Simulation summary

| formula | symmetry | case | experiment | functional | remark | result |
|---|---|---|---|---|---|---|
| NbTa₂Hf₃C₆ | #2 | B-on-C substitution (next to 3 Hf, 2 Nb and 1 Ta), sublattice concentration 1/12 | - | rev-vdW-DF2 | doubtful: it includes the strain energy of another functional's geometry | ΔE_sub 0.6 eV |
| NiCuO₂ | - | thin (100)-oriented layer, ca. 7 Å thick, in the ordered crystal's own setting, outermost Cu sites occupied by Li | - | PBEsol+DMFT | - | largest paramagnetic-state d-shell local moment at long times 1.688 μ_B; largest instantaneous d-shell magnetic moment 1.768 μ_B |
| Sr2TaNbO6 | P4/mmm | neutral Ta interstitial, 30-atom cell | - | r2SCAN | - | maximum atomic displacement in the host lattice 0.589 Å |
| Hf₅Si₃ | #162 | La-on-Hf substitution (15-fold site), sublattice concentration 1/30 | - | HSE06 | doubtful: it includes the strain energy of another functional's geometry | ΔE_sub 1.4 eV |
| In₃RhMg₁₂ | #123 | Al-on-In substitution (site 2 of 2), dopant: Al, 16.7% | - | r2SCAN | - | average DOS within approximately ±0.4 eV of the Fermi level 0.411 states/eV per atom |
| Sc2TiO5 | Cmcm | - | - | HSE03 | - | theoretical bandgap 4.7 eV |
| V₂CGe | #194 | - | band gap = 0 eV (MAX phase, a metal, no gap) | GAM | - | theoretical bandgap 0.0 eV |
| AlInScN₃ | #10 | neutral In vacancy (site 2 of 2), relative to the pure elements, supercell of 48 atoms | - | rMS-RPBEl | doubtful: it includes the strain energy of another functional's geometry | formation energy E_f 4.1 eV |
| ScZr2Bi | Cmcm | (110) surface, 8.3 Å film | - | LDA | - | average DOS within approximately ±0.2 eV of the Fermi level 1.377 states/eV per atom |
| AuBiO2 | - | (001) film, about 12 Å thick (on the ordered crystal's own axes), with Sb for the outermost Bi | - | PBEsol | - | EA 3.8 eV |
| In₂CdO₄ | #141 | Tl-on-Cd substitution, sublattice concentration 1/4 | - | PBEsol | - | ΔE_sub 1.1 eV |
| AlCuNb | #107 | neutral H interstitial defect, 27-atom supercell | - | HSE06 | - | average DOS within approximately ±0.4 eV of the Fermi level 0.288 states/eV per atom |
| Sc₄MgCaO₈ | #160 | Cd-on-Sc substitution (4-fold site), sublattice concentration 1/16 | - | r2SCAN | - | total magnetic moment per cell 1 μ_B; maximum site-projected spin moment 0.142 μ_B |
| PdYAs | #62 | (1 0 0) surface, 13.9 Å thick film | - | rev-vdW-DF2 | doubtful: it includes the strain energy of another functional's geometry | surface energy σ 1.6 J/m² |
| SnRhIrHf | #119 | neutral Ir vacancy, 32-atom supercell | - | r2SCAN | - | mean outward displacement of first-shell atoms from the defect site -0.026 Å; maximum atomic displacement in the host lattice 0.140 Å |
| Sc₂AsTe | #194 | (112̄0) surface, 3.9 Å thick film | - | HSE06 | - | work function 4.0 eV |
| GeSi₄ | #141 | Al-on-Ge substitution, sublattice concentration 1/10 | Si0.8Ge0.2 (alloy, amorphous): optical gap = 1.62 eV (film, hydrogenated (a-Si1-xGex:H), glow discharge) | HSE06 | - | theoretical largest spacing between adjacent energy levels near the Fermi level 0.937 eV; theoretical HOMO-LUMO energy gap ΔE_HL 0.000 eV |
| OsO₂BrCl | #42 | - | - | vdW-DF-cx | doubtful: it includes the strain energy of another functional's geometry | ΔE_f -0.9 eV per atom |
| Nb | P63/mmc | V substituting for Nb (16-fold site), 1 in 36 | - | HSE06 | - | ΔE_sub 1.2 eV |
| In₃ZnAg₃ | #194 | (0001) surface, 8.9 Å thick film | - | HSE06 | doubtful | average DOS within approximately ±0.2 eV of the Fermi level 0.291 states/eV per atom |
| ZnNb₆BaO₉ | #8 | closely spaced dopants | - | r2SCAN | - | shortest Zn···Zn pair distance d_min 2.936 Å |
| Ag3Sc2AlO6 | C2/m | - | - | LDA | - | ΔE_f -2.6 eV per atom |
| AlCo₅NbTi | #123 | neutral Nb-on-Ti antisite, relative to the pure elements, supercell of 32 atoms | - | MACE-MPA-0 (machine-learned potential) | - | formation energy E_f 0.9 eV |
| NiZrSi | #44 | Hf-on-Zr substitution (site 1 of 2), sublattice concentration 1/8 | - | SevenNet-l3i5 (machine-learned potential) | - | ΔE_sub 0.1 eV |